Crystal & Symmetry & Case & Functional & Result \\
\hline
PtSnHfSe$_{6}$ & R3 & +2.4% (0001) biaxial strain, out-of-plane dimension fixed & r2SCAN+D3(BJ) & lowest zone-centre optic mode frequency (negative when imaginary) 38.09 cm-1 \\
HgK$_{2}$Cl$_{4}$ & C2/m & - & r2SCAN+D3(BJ)-ATM & electron effective mass m* 0.51 m_e \\
Pt$_{2}$Cs$_{4}$S$_{2}$TeSe & Cm & at p = 2 GPa & r²SCAN & average volume per atom 30.6 Å3/atom \\
spinel Ni$_{2}$GeO$_{4}$ & - & +2% (001) biaxial strain, out-of-plane dimension fixed & mTASK & magnetic moment 0.57 μB per atom \\